First-principles data

Compound	Space group	Case	Functional	Remark	Surface energy [J/m²]
AsB2P	R3m	(11-20)-oriented surface	r²SCAN+rVV10	-	1.98
OsSSi	Pmn2_1	(011)-oriented surface	r²SCAN	may be polar	1.66
Zn2HfTiN4	Pc	(11-2) surface	r²SCAN	-	1.91
N4OTi4	I4/m	(310)-oriented surface	GGA-PBEsol	-	1.32
BaMgO6Te2	Pa-3	(100)-oriented surface	r²SCAN	-	0.08
LaZnO2F	Pnma	(011) surface	r²SCAN	-	0.88
ordered Hf0.5Zr0.5Cu	P4mm	(001)-oriented surface	r²SCAN	-	1.77
AlRe3O12	R3c	(11-20) surface	r²SCAN	-	0.32